We ran PBEsol on t-ZrO2 (space group P42/nmc) co-doped with 6.25% Gd and 6.25% Sc on cation sites plus 3.12% compensating V_O per O site (σ = 0, single SQS configuration, Zr28Gd2Sc2O62) (remark: the same calculation in r2SCAN+rVV10 missed its lab check; a more distorted form of the stress-free polar phase is lower) and found that its total energy difference with respect to the polar Pca2_1 polymorph is -21.6 meV per formula unit.